With GGA-PBEsol, we obtain for monoclinic Zr₄Fe₂Pt₂SbAs₃ (space group C2, no. 5) ((100) biaxial strain, ε∥ = -4.5%, ε⊥ = 0) (remark: doubtful) an electron effective mass of 0.49 m0.
With GGA-PBEsol, we obtain for AlBi3Mo4N12 (space group C2) an electron effective mass of 0.96 m0.